- HfSeTe in P3m1, #156: r2SCAN+rVV10 density of states N(E) averaged over approximately EF ± 0.2 eV 0.145 states/eV per atom
- LiZrTa in P63/mmc: optB88-vdW density of states N(E) averaged over approximately EF ± 0.2 eV 1.466 states/eV per atom
- ordered Hf0.5Zr0.5C in R-3m, #166, (11-20) surface plane, film thickness 9.9 Å: GGA-PBE density of states N(E) averaged over approximately EF ± 0.2 eV 0.318 states/eV per atom
- 6R-CaSi2 in R-3m, (11-20) surface, 5.8 Å film: r2SCAN+rVV10 density of states N(E) averaged over approximately EF ± 0.2 eV 0.416 states/eV per atom
- Mo3Ag2 in C2/m: r2SCAN+SOC density of states N(E) averaged over approximately EF ± 0.2 eV 0.588 states/eV per atom
- Pb3SiC2 in P3m1, #156: LDA density of states N(E) averaged over approximately EF ± 0.2 eV 0.314 states/eV per atom
- intermetallic La2MnGa6, (111) film, approximately 10 Å thick, indexed in the ordered unit cell, with Cd on the outermost Ga sites: GGA-PBE density of states N(E) averaged over approximately EF ± 0.2 eV 0.976 states/eV per atom, spin polarisation in the vicinity of the Fermi level -2.52 %, maximum atom-resolved spin moment 2.980 Bohr magnetons
- zirconium tantalum sulfide ZrTaS4 in P2/m, #10, sheet, 1-layer: PBE+D3(BJ) density of states N(E) averaged over approximately EF ± 0.2 eV 0.355 states/eV per atom
- 1T-NiTe2, (10-10) surface plane, film thickness 13.3 Å: GGA-PBE density of states N(E) averaged over approximately EF ± 0.2 eV 0.540 states/eV per atom
- intermetallic Fe3Ni in Cmmm, #65: GGA-PBEsol density of states N(E) averaged over approximately EF ± 0.2 eV 1.116 states/eV per atom, average Fermi velocity 2.817 10⁵ m/s, spin polarisation in the vicinity of the Fermi level -6.72 %, maximum atom-resolved spin moment 2.404 Bohr magnetons
- NbSeTe in P63mc, #186: GGA-PBE density of states N(E) averaged over approximately EF ± 0.2 eV 0.994 states/eV per atom
- chromium tantalum oxide CrTaO4 in Cmmm, #65: GGA-PBEsol density of states N(E) averaged over approximately EF ± 0.2 eV 0.125 states/eV per atom, spin polarisation in the vicinity of the Fermi level 96.60 %, maximum atom-resolved spin moment 2.740 Bohr magnetons